First-principles data

[PW6B95-D3(BJ)//ωB97X-D3(BJ)] reactant complex of the gas-phase addition Mo((CH3)3CN)2Cl2 + N2H4 → Mo((CH3)3CNH)((CH3)3CN)(NH2NH)Cl2, singlet state (remark: not checked against measurements): enthalpy relative to the separated reactants at 298 K = -73.5 kJ/mol
[PW6B95-D3(BJ)//ωB97X-D3(BJ)] reactant complex of the gas-phase abstraction Rh(acac)3 + CH3 → Rh(CH3C(O)CHC(CH2)O)(acac)2 + CH4, doublet; acac: acetylacetonate (remark: not checked against measurements): enthalpy relative to the separated reactants at 298 K = -8.0 kJ/mol
[r2SCAN-D4//ωB97X-D3(BJ)] reactant complex of the gas-phase insertion Mo((CH3)3CN)2Cl2 + SiCl2 → Mo((CH3)3CN)2(SiCl3)Cl, singlet state (remark: not checked against measurements): enthalpy relative to the separated reactants at 298 K = -41.0 kJ/mol
[ωB97M-V//ωB97X-D3(BJ)] the reactant complex of the gas-phase insertion Ta(CH3)3Cl2 + GeH2 → Ta(GeH2CH3)(CH3)2Cl2, singlet (remark: not checked against measurements): enthalpy relative to the separated reactants at 298 K = -92.2 kJ/mol
[PBE0-D3(BJ)//ωB97X-D3(BJ)] post-reaction complex of the ligand exchange WO2Cl2 + Ga(CH3)3 → WO2(CH3)Cl + Ga(CH3)2Cl in the gas phase, singlet state (remark: not checked against measurements): enthalpy relative to the separated reactants at 298 K = -116.1 kJ/mol
[PW6B95-D3(BJ)//ωB97X-D3(BJ)] reactant complex of the gas-phase addition MoO2(acac)2 + CH3OH → MoO(CH3O)(acac)2(OH), singlet; acac: acetylacetonate (remark: not checked against measurements): enthalpy relative to the separated reactants at 298 K = -31.7 kJ/mol
[r2SCAN-D4//ωB97X-D3(BJ)] an intermediate of the gas-phase protolysis Rh(CH2CHCH2)(CO)2 + PH3 → Rh(PH2)(CO)2 + CH3CHCH2, singlet, whose only reacting bonds are the old Rh-C and the new Rh-P (remark: not checked against measurements): enthalpy relative to the separated reactants at 298 K = 15.4 kJ/mol